compound	symmetry	system	theory	remark	result
Pt$_{3}$CaP	P4/nmm, no. 129	(001) surface, Pt termination above 2 Ca and, on the other side, P termination above 4 Pt	r2SCAN	-	average surface formation energy 1.45 J m-2; tensile surface stress averaged over both faces and all in-plane directions 1.2 N/m
Be$_{2}$MgTe$_{3}$	Cc, no. 9	native Mg interstitial (Mg$_{i}$), in the growth that favours it most	r²SCAN+rVV10 with HSE06 band edges	-	defect formation energy E^f for a mid-gap Fermi level 2.70 eV
Sn$_{2}$Be$_{2}$As$_{3}$P	C2, no. 5	neutral As vacancy (VAs), site 4c at 0.25 0.74 0.7, As-rich	r2SCAN	-	formation energy without structural relaxation 3.01 eV; change in total magnetization 1 μ_B
monoclinic arsenic selenide	P2$_{1}$/c, no. 14	(021) surface, a half-occupied layer of Se termination above 2 As (out of As$_{3}$Se$_{2}$), Se (out of AsSe), AsSe (out of As$_{2}$Se), Se, Se, As, a half-occupied layer of Se and 2 Se, from the bulk band edges	r²SCAN+rVV10	-	ionization energy 5.39 eV
Ba3Sr3Sb2N2	P63/mmc	Ba vacancy, in the growth that favours it most	r²SCAN+rVV10 with HSE06 band edges	-	charge-state +1 formation energy (E$_{F}$ at the VB maximum) 1.87 eV; charge-state -2 formation energy (E$_{F}$ at the VB maximum) 2.65 eV
La2Fe2I	P63/mmc	(0001) surface, ending in half a plane of I over La	r²SCAN+rVV10	-	work function φ 3.82 eV
Cd$_{2}$OS	I-42d, no. 122	(001) surface, a half-occupied layer of Cd termination above OS, from the bulk band edges	HSE06	-	ionization energy 6.07 eV
K$_{4}$GeP$_{4}$S$_{12}$	C2/c, no. 15	(001) surface, KS termination above 2 S, from the bulk band edges	HSE06	-	electron affinity 2.88 eV
Ru$_{7}$Sr$_{2}$O$_{18}$	P-1, no. 2	(001) surface, O termination above Sr	r2SCAN	-	work function φ 4.86 eV
Nb$_{3}$Se$_{4}$	P6$_{3}$/m, no. 176	isolated Pd impurity	r2SCAN	it replaces Se; with a chemical potential of -1.76 eV for the replaced atom	solution energy relative to the elemental solute 0.67 eV
Bi$_{4}$Cu$_{3}$La$_{3}$	I-43d, no. 220	Mg atom occupying a La lattice site (MgLa)	r²SCAN+rVV10 with HSE06 band edges	-	E(0/−) - E$_{VBM}$ 0.01 eV; E$_{CBM}$ - E(0/−) 0.52 eV
InCd$_{2}$AgSe$_{4}$	I-42m, no. 121	Ag vacancy (VAg)	r²SCAN+rVV10 with HSE06 band edges	-	E(0/−) - E$_{VBM}$ 0.07 eV; E$_{CBM}$ - E(0/−) 1.13 eV
SrBa$_{2}$O$_{3}$	Immm, no. 71	La atom occupying a Sr lattice site (LaSr), in the growth that favours it most	r²SCAN with HSE06 band edges	further charges may be stable	defect formation energy E^f for a mid-gap Fermi level -1.71 eV
MnCuTeO$_{6}$	P4$_{2}$nm, no. 102	-	r2SCAN	-	total DOS at the Fermi energy calculated with SOC 0.16 per eV per atom
alpha-titanium nitride iodide	-	I vacancy (VI)	r²SCAN+rVV10 with HSE06 band edges	-	E(+/0) - E$_{VBM}$ 0.54 eV; E$_{CBM}$ - E(+/0) 0.01 eV
C8H7KO2S	P21/c	O vacancy, site 4e at 0.1 0.06 0.66, in equilibrium with the phases into which the crystal would decompose	r²SCAN+rVV10 with HSE06 band edges	-	defect formation energy E^f for a mid-gap Fermi level 2.26 eV
Zn4Se3S	R3m	neutral S vacancy, S-rich	r2SCAN	-	formation energy without structural relaxation 4.62 eV; change in total magnetization 0.0 μ_B
theta-aluminum oxide	-	Si atom occupying an Al lattice site (SiAl), site 4i at 0.09 0 0.3, in the growth that favours it most	r²SCAN with HSE06 band edges	further charges may be stable	defect formation energy E^f for a mid-gap Fermi level -0.20 eV
Ga$_{0.117}$In$_{0.883}$N	P6$_{3}$mc, no. 186	random mixed crystal	r2SCAN	-	formation enthalpy -0.15 eV atom⁻¹
V$_{2}$CaBa$_{2}$O$_{8}$	R-3m, no. 166	(01-15) surface, O termination above 2 O, O and Ba$_{2}$CaV$_{2}$, from the bulk band edges	r2SCAN	-	electron affinity 2.50 eV
boron subphosphide (B$_{6}$P)	R-3m, no. 166	C atom occupying a P lattice site (CP), in the growth that favours it most	r²SCAN with HSE06 band edges	-	defect formation energy E^f for a mid-gap Fermi level 0.54 eV
CoHfGe	Pnma, no. 62	(100) surface, 2 Hf termination above Co	r2SCAN	-	work function φ 3.49 eV
trirutile Ta$_{2}$CrO$_{6}$	P4$_{2}$/mnm, no. 136	(001) surface, a half-occupied layer of CrO$_{2}$ termination above TaO$_{2}$	r2SCAN	-	outward shift δz of outer Cr atoms with respect to mid-slab 0.49 Å
Pr$_{2}$(HPO$_{3}$)$_{3}$·H$_{2}$O	P2$_{1}$/c, no. 14	native O interstitial (O$_{i}$)	r²SCAN with HSE06 band edges	-	no. of unpaired e⁻ (charge +1) 1; no. of unpaired e⁻ (charge 0) 0.00; no. of unpaired e⁻ (charge -1) 1; no. of unpaired e⁻ (charge -2) 0.00
Cu$_{1.75}$Ag$_{0.25}$CdGeS$_{4}$	Pmn2$_{1}$, no. 31	random mixed crystal	HSE06	-	computed energy gap 1.65 eV
Rh$_{2}$BaP$_{2}$	I4/mmm, no. 139	(001) surface, a half-occupied layer of Ba termination above P	r2SCAN	-	outward shift δz of outer Ba atoms with respect to mid-slab -0.37 Å
C₉H₆EuN₃O₇	P1̄, #2	-	r²SCAN+rVV10	-	d$_{NN}$(O–H) 0.98 Å; d$_{NN}$(N–H) 1.03 Å; d$_{NN}$(C–H) 1.08 Å; d$_{NN}$(C–O) 1.25 Å; d$_{NN}$(C–N) 1.31 Å; first-neighbor distance r(C–C) 1.38 Å
Zn$_{7}$MgO$_{8}$	P3m1, no. 156	N atom occupying an O lattice site (NO), site 1b at 1/3 2/3 0.88, in the growth that favours it most	r²SCAN with HSE06 band edges	further charges may be stable	defect formation energy E^f for a mid-gap Fermi level 2.41 eV
chalcopyrite MgGeSb$_{2}$	-	(101) surface, a half-occupied layer of Sb termination above Mg	r²SCAN+rVV10	-	average surface formation energy 0.63 J m-2; empty surface state depth below E$_{C}$ 0.50 eV; tensile surface stress averaged over both faces and all in-plane directions 1.8 N/m
SnGe7Te8	R3m	Sn vacancy	HSE06	-	E(0/−) - E$_{VBM}$ 0.00 eV; E$_{CBM}$ - E(0/−) 0.56 eV; E(−/2−) - E$_{VBM}$ 0.00 eV; E$_{CBM}$ - E(−/2−) 0.56 eV
Ba$_{3}$V$_{2}$O$_{18}$P$_{4}$	P-1, no. 2	small electron polaron	r2SCAN	-	self-trapping energy 0.70 eV; energy level below the conduction band minimum 1.49 eV; energy cost of the lattice distortion 0.79 eV; activation energy for hopping 0.20 eV
MoW$_{11}$O$_{36}$	Pmmm, no. 47	(001) surface, a half-occupied layer of O termination above O, W$_{2}$O$_{2}$, O, 2 O, WO, 2 O, O, W$_{2}$O$_{2}$, O, 2 O, WO, 2 O, O, W$_{2}$O$_{2}$, O, 2 O and WO, from the bulk band edges	r2SCAN	-	ionization energy 7.69 eV